Calculated properties

Formula	Symmetry	Theory	R(450 nm) [%]	R(550 nm) [%]	R(633 nm) [%]	R(650 nm) [%]
strontium copper antimonide Sr₂Cu₆Sb₅	I4/mmm	r²SCAN	51	50	50	49
strontium platinum germanide SrPtGe₃	I4mm	r²SCAN	50	47	53	53
strontium copper gold germanide Sr₂Cu₄AuGe₃	P4̄m2	r²SCAN	47	58	63	65
radium lutetium iridium oxide Ra₂LuIrO₆	Fm3̄m	r²SCAN	19	21	19	19
Ca₃Ge₃Si	C2/m	r²SCAN	45	43	43	44
NbIr₃Ga₂ intermetallic	P4/mmm	r²SCAN	45	57	53	53
NdVGe3	P63/mmc	r²SCAN	55	57	56	55
LaNiZn intermetallic	C2/m	r²SCAN	56	54	56	57
barium magnesium germanide BaMg₂Ge	P4/nmm	r²SCAN	52	51	47	47
AgAuTe2	Immm	r2SCAN+rVV10	39	42	44	44
Ti2WSn	P4/mmm	r²SCAN	53	54	57	57
MgCuAu₄Al₂ intermetallic	R3̄m	r²SCAN	72	67	66	66
Sc11Ru4	Fm-3m	r²SCAN	51	51	49	49
Ca₃Pt₂Ag intermetallic	Cmmm	r²SCAN	52	66	72	73
Ga7Al3	C2/m	r²SCAN	94	94	93	93
La₂Ag₄ZnAl₃ intermetallic	P4̄m2	r²SCAN	55	57	58	57
TbCuIn intermetallic	P6̄2m	r²SCAN	49	53	52	53
Ca2MgPd2	Immm	r²SCAN	48	52	65	66
LaPd6Al	P4/mmm	r²SCAN	51	56	57	57
Ag₂Au₃Sn intermetallic	Cmmm	r²SCAN	65	75	74	75
Sc₇SiS₅	Cmcm	r²SCAN	32	40	54	56
ScFe₆Sn₆ intermetallic	P6/mmm	r²SCAN	49	52	53	53
Ca3AuIn2	P4/mmm	r²SCAN	50	55	68	70
Sc₂Ni₃Ru intermetallic	P6₃/mmc	r²SCAN	58	60	61	60
NiRh₄CuGa₂ intermetallic	P4/mmm	r²SCAN	56	58	61	61
Sr₂Cu₁₅Ga₂ intermetallic	R3̄m	r²SCAN	61	67	72	73
Zn(NH₃)₂Cl	C2/c	r2SCAN+rVV10	5	5	5	6
Mg8Ir2Cu	C2/m	r²SCAN	61	59	60	62
La4As3F	Cmmm	r2SCAN+rVV10	28	29	24	23
NdCoAsO	P4/nmm	r²SCAN	32	35	39	40
ScPd₆Ag intermetallic	P4/mmm	r²SCAN	65	55	49	50
calcium nickel platinum germanide Ca₂Ni₄PtGe₃	P4̄m2	r²SCAN	52	54	60	62